Computed values

| Compound | Space group | Case | Functional | Remark | Result | experiment |
|---|---|---|---|---|---|---|
| hexagonal LaNiSb (lanthanum nickel antimonide) | #194 | (10-13) face, no spin | r²SCAN+rVV10 | - | E_surf 1.26 J/m^2 | - |
| orthorhombic Ba2Pt2Zn intermetallic | #71 | - | PBE | - | enthalpy of formation -0.67 eV/atom | - |
| trigonal ZrCu2P2 (zirconium copper phosphide) | #164 | - | r²SCAN+rVV10 | - | enthalpy of formation -0.78 eV/atom | - |
| hexagonal MoB2P4 | #186 | - | r2SCAN | - | atomic volume 13.6 Å3/atom | - |
| MoS2 containing 10^15.7 P atoms/cm³, grown at 675 °C and anion richness 1 (0 = anion-poor, 1 = anion-rich) | - | - | VASP (PBEsol with hybrid band edges) | in holes, at the solubility limit | log10 doping limit (cm⁻³) 11.72 | - |
| monoclinic PdAu2TiO6 (palladium gold titanium oxide) | #12 | - | DD-r²SCANH with spin-orbit coupling | - | calculated E_g 2.71 eV | - |
| cubic BeCs2GeO4 | #216 | - | r2SCAN | - | high-frequency dielectric constant ε_∞ (r2SCAN) 3.32 | - |
| tetragonal Pd2CuAg5 intermetallic | #107 | - | r2SCAN | - | calculated E_g 0.00 eV | - |
| Rh2GaSi | P21/m | - | r2SCAN | - | mass per unit volume 8.91 g/cm^3; ΔE vs. competing phases 63 meV atom⁻¹; cohesive energy per atom 5.32 eV/atom; DOS at the Fermi level 0.32 per eV per atom | - |
| diamond cubic elemental silicon (110) surface | - | - | r2SCAN | - | electron work function 5.19 eV | work function 4.7 eV (single crystal, (110) face, clean reconstructed surface) |
| cubic InPb3 intermetallic | #221 | - | r²SCAN+rVV10 | - | magnetic moment per atom 0.00 Bohr magnetons per atom | - |
| tetragonal YSiBr | #129 | - | r2SCAN | - | atomic volume 24.1 Å3/atom | - |
| LaHfTa5Mo3 | Cmcm | - | r2SCAN | - | enthalpy of formation -0.08 eV/atom | - |
| tetragonal ZrGa2 intermetallic | #141 | (001) face | r2SCAN | - | electron work function 3.90 eV | - |
| MoTe2 containing 10^19.4 Nb atoms/cm³, grown at 675 °C and anion richness 0.1 (0 = anion-poor, 1 = anion-rich) | - | - | VASP (PBEsol with hybrid band edges) | - | log₁₀(p/cm⁻³) 18.83; supersaturation (μ − μ_sat) -0.530 eV | - |
| SbO(PO4) | C2/c | Si on P's site | r²SCAN, against HSE06's band edges | - | energy separation between the deepest defect level and the nearest band edge 1.82 eV; donor depth below E_c 4.83 eV; E_A − E_V 1.82 eV | - |
| LiHfGe | P4/nmm | (110) surface | PBE | - | electron work function 3.28 eV | - |
| half-Heusler RhZrSb | - | - | an optimally tuned hybrid with spin-orbit coupling | - | calculated E_g 1.47 eV | - |
| LiSb2AsO8 | Cmmm | - | r²SCAN+rVV10 | - | enthalpy of formation -1.59 eV/atom | - |
| orthorhombic AcRu2B2 (actinium ruthenium boride) | #70 | (101) face | PBE | - | electron work function 3.40 eV | - |
| orthorhombic barium magnesium tetrafluoride | #36 | - | a learned potential, on slabs that it relaxed and DFT didn't | - | average surface energy of the equilibrium crystal shape from slabs relaxed with a machine-learned potential rather than DFT 0.64 J/m^2; area fraction of the dominant facet family in the Wulff shape (MLIP-relaxed slabs, no DFT relaxation) 37 %; flatness of the equilibrium crystal shape from slabs relaxed with a machine-learning potential rather than DFT 1.43; equilibrium morphology elongation (slabs optimised with an ML potential, not with DFT) 1.36; ECS sphericity from MLFF-relaxed slabs without DFT relaxation 0.87 | - |
| Na2CoIrS4 | P2/m | (111) surface, no spin | r²SCAN+rVV10 | - | E_surf 0.77 J/m^2 | - |
| hexagonal LiZr2Te3 (lithium zirconium telluride) | #194 | (0001) face | r²SCAN+rVV10 | - | E_surf 0.56 J/m^2 | - |
| D022 Ga3Hf (101) surface | #139 | - | r2SCAN | - | E_surf 1.32 J/m^2 | - |
| GdHI | P-6m2 | - | r2SCAN | - | mass per unit volume 7.13 g/cm^3; ΔE vs. competing phases 257 meV atom⁻¹; cohesive energy per atom 3.43 eV/atom; DOS at the Fermi level 0.57 per eV per atom | - |
| tetragonal Mn3Al5 intermetallic | #139 | - | r2SCAN | - | enthalpy of formation -0.28 eV/atom | - |
| cubic Sc3BeBi intermetallic | #221 | (110) face | r²SCAN+rVV10 | - | E_surf 1.34 J/m^2 | - |
| GaIn3P4/Si with a cation-terminated interface at +0% strain | - | - | VASP (PBE) | positive if it keeps its carrier in the second material | valence band offset 0.355 eV; CBO -0.158 eV | - |
| rhombohedral KSmSe2 (potassium samarium selenide) | #166 | - | r²SCAN+rVV10 | - | atomic volume 29.8 Å3/atom | - |
| C: diamond with 4 H added, in charge state −1, structure 6195a1 | - | - | r2SCAN | - | E − E_start -2.26 eV | - |
| trigonal Ni2Ga3 intermetallic | #164 | - | r2SCAN | - | mass per unit volume 7.98 g/cm^3; ΔE vs. competing phases -41 meV atom⁻¹; cohesive energy per atom 3.99 eV/atom; DOS at the Fermi level 0.26 per eV per atom | - |
| atom of cadmium dislodged from its site in a GaP lattice held at −2% strain | - | - | PBEsol | - | Frenkel pair energy 4.33 eV; relaxation volume of the defect pair -8.76 Å³ | - |